Calculated properties

Formula & Space group & Case & Theory & Average DOS within approximately ±0.4 eV of the Fermi level [states/eV per atom] \\
\hline
MgSc$_{3}$Au$_{2}$ & Pmc2$_{1}$ & Pb atom occupying a Mg lattice site (PbMg), 1 in 4 & LDA & 0.735 \\